Calculations on the reactant complex of the gas-phase abstraction Ru(CH2CHCHCH2)(PhEt) + NH2 → Ru(cyclo[C(CHCH3)CHCHCHCHCH])(CH2CHCHCH2) + NH3 (doublet; PhEt: ethylbenzene) with r2SCAN-D4//ωB97X-D3(BJ) (remark: not checked against measurements) yield an enthalpy at 298 K with respect to the infinitely separated reactants of -16.9 kJ/mol.

Calculations on a reaction intermediate of Rh(CH2CHCH2)(CO)2 + GeH4 → RhH(CO)2 + GeH3CH2CHCH2 (ligand exchange, gas phase) (singlet, containing the reactant's Rh–C bond and the product's Rh–H bond but no other reacting bond) with PBE0-D3(BJ)//ωB97X-D3(BJ) (remark: not checked against measurements) yield an enthalpy at 298 K with respect to the infinitely separated reactants of -21.2 kJ/mol.

With ωB97M-V//ωB97X-D3(BJ), we obtain for the reactant complex of the gas-phase abstraction Ir(EtCp)(CO)2 + NH2 → Ir(cyclo[C(CHCH3)CHCHCHCH])(CO)2 + NH3 (doublet state) (remark: not checked against measurements) an enthalpy at 298 K with respect to the infinitely separated reactants of -15.2 kJ/mol.

With ωB97M-V//ωB97X-D3(BJ), we obtain for an intermediate of the gas-phase reaction CoCp(CO)2 + Si(OCH3)(OSiH3)3 → Co(CH3O)(CO)2 + Si(OSiH3)3(cyclo[CHCHCHCHCH]) (singlet, with both the old and the new bonds; second reactant: a molecular model of a methoxy group; surface modeled: silica) (remark: not checked against measurements) an enthalpy at 298 K with respect to the infinitely separated reactants of 178.0 kJ/mol.

With PW6B95-D3(BJ)//ωB97X-D3(BJ), we obtain for the product complex of the gas-phase ligand exchange Ir(Me-amd)(CO)2 + Zn(C2H5)2 → Ir(C2H5)(CO)2 + Zn(Me-amd)(C2H5) (singlet; Me-amd: N,N'-dimethylacetamidinate) (remark: not checked against measurements) an enthalpy at 298 K with respect to the infinitely separated reactants of -115.9 kJ/mol.

With ωB97M-V//ωB97X-D3(BJ), we obtain for the reactant complex (RC) for the ligand-exchange reaction TaH3Cl2 + BH3 → TaH4Cl + BH2Cl in the gas phase (spin singlet) (remark: not checked against measurements) an enthalpy at 298 K with respect to the infinitely separated reactants of -190.4 kJ/mol.

Calculations on the product complex of the gas-phase abstraction Cu(P(CH3)3)(acac) + O → Cu(P(CH2)(CH3)2)(acac) + OH (triplet; acac: acetylacetonate) with ωB97M-V//ωB97X-D3(BJ) (remark: not checked against measurements) yield an enthalpy at 298 K with respect to the infinitely separated reactants of -193.6 kJ/mol.

With PW6B95-D3(BJ)//ωB97X-D3(BJ), we obtain for an intermediate of the gas-phase ligand exchange Ir(EtCp)(cod) + AlCl3 → Ir(cod)Cl + Al(EtCp)Cl2 (singlet, with both the old and the new bonds; cod: 1,5-cyclooctadiene) (remark: not checked against measurements) an enthalpy at 298 K with respect to the infinitely separated reactants of -32.1 kJ/mol.

Calculations on an intermediate of the gas-phase ligand exchange MoO2F2 + Al(N(CH3)2)3 → MoO2(N(CH3)2)F + Al(N(CH3)2)2F (singlet, with both the old and the new bonds) with ωB97M-V//ωB97X-D3(BJ) (remark: not checked against measurements) yield an enthalpy at 298 K with respect to the infinitely separated reactants of -178.6 kJ/mol.

Calculations on the product complex of the gas-phase abstraction Al(CH3CH(CH3)O)(CH3)2 + O → Al(CH3CH(CH3)O)(CH2)(CH3) + OH (2S+1 = 3) with r2SCAN-D4//ωB97X-D3(BJ) (remark: not checked against measurements) yield an enthalpy at 298 K with respect to the infinitely separated reactants of -261.6 kJ/mol.

Calculations on the reactant complex (RC) for the ligand-exchange reaction MoCl5 + Al(C2H5)3 → Mo(C2H5)Cl4 + Al(C2H5)2Cl in the gas phase (doublet state) with ωB97M-V//ωB97X-D3(BJ) (remark: not checked against measurements) yield an enthalpy at 298 K with respect to the infinitely separated reactants of -40.6 kJ/mol.

Calculations on the MoO2F2·(CH3)3CNH2 reactant complex preceding gas-phase protolysis to MoO2((CH3)3CNH)F + HF (spin singlet) with ωB97M-V//ωB97X-D3(BJ) (remark: not checked against measurements) yield an enthalpy at 298 K with respect to the infinitely separated reactants of -100.5 kJ/mol.

Calculations on the product complex of the gas-phase ligand exchange AlHF2 + AlH3 → AlH2F + AlH2F (spin singlet) with ωB97M-V//ωB97X-D3(BJ) (remark: not checked against measurements) yield an enthalpy at 298 K with respect to the infinitely separated reactants of -183.3 kJ/mol.

Calculations on the reactant complex of the gas-phase abstraction Al(CH3CH(CH3)O)(CH3)2 + Cl → Al(CH3CH(CH3)O)(CH2)(CH3) + HCl (doublet state) with ωB97M-V//ωB97X-D3(BJ) (remark: not checked against measurements) yield an enthalpy at 298 K with respect to the infinitely separated reactants of -188.3 kJ/mol.

Calculations on the pre-reactive complex of the abstraction Ta(CH3O)5 + H → Ta(CH3O)4(HCHO) + H2 in the gas phase (doublet state) with ωB97M-V//ωB97X-D3(BJ) (remark: not checked against measurements) yield an enthalpy at 298 K with respect to the infinitely separated reactants of 0.5 kJ/mol.

Calculations on the gas-phase complex formed between GaF3 and CH3C(O)OH before protolysis releases HF and leaves Ga(CH3C(O)O)F2 (spin singlet) with PBE0-D3(BJ)//ωB97X-D3(BJ) (remark: not checked against measurements) yield an enthalpy at 298 K with respect to the infinitely separated reactants of -156.7 kJ/mol.

Calculations on the reactant complex of the gas-phase protolysis Pt(acac)2 + H2O2 → Pt(acac)(OOH) + Hacac (singlet; Hacac: acetylacetone (enol), acac: acetylacetonate) with ωB97M-V//ωB97X-D3(BJ) (remark: not checked against measurements) yield an enthalpy at 298 K with respect to the infinitely separated reactants of -33.9 kJ/mol.

With ωB97M-V//ωB97X-D3(BJ), we obtain for the product complex of Nb(N(CH3)2)5 + H2O2 → Nb(N(CH3)2)4(OOH) + HN(CH3)2 (gas-phase protolysis) (spin singlet) (remark: not checked against measurements) an enthalpy at 298 K with respect to the infinitely separated reactants of -127.0 kJ/mol.

Calculations on the reactant complex of the gas-phase ligand exchange NbCp(CO)4 + Al(CH3)3 → Nb(CH3)(CO)4 + Al(CH3)2Cp (spin singlet) with PW6B95-D3(BJ)//ωB97X-D3(BJ) (remark: not checked against measurements) yield an enthalpy at 298 K with respect to the infinitely separated reactants of -23.6 kJ/mol.

Calculations on the product-side complex on the gas-phase silylation pathway from HfI4 + SiHCl3 to Hf(SiCl3)I3 + HI (spin singlet) with PBE0-D3(BJ)//ωB97X-D3(BJ) (remark: not checked against measurements) yield an enthalpy at 298 K with respect to the infinitely separated reactants of 141.2 kJ/mol.

Calculations on an intermediate of the gas-phase ligand exchange Ir(Me-amd)(CO)2 + Si2H6 → IrH(CO)2 + CH3NC(CH3)N(CH3)SiH2SiH3 (singlet, whose only reacting bonds are the old Ir-N and the new Ir-H; Me-amd: N,N'-dimethylacetamidinate) with ωB97M-V//ωB97X-D3(BJ) (remark: not checked against measurements) yield an enthalpy at 298 K with respect to the infinitely separated reactants of -73.9 kJ/mol.

Calculations on an intermediate of the gas-phase ligand exchange Pt(CH3)2(cod) + GeH4 → PtH(CH3)(cod) + GeH3CH3 (singlet, whose only reacting bonds are the old Pt-C and the new Pt-H; cod: 1,5-cyclooctadiene) with PW6B95-D3(BJ)//ωB97X-D3(BJ) (remark: not checked against measurements) yield an enthalpy at 298 K with respect to the infinitely separated reactants of 20.7 kJ/mol.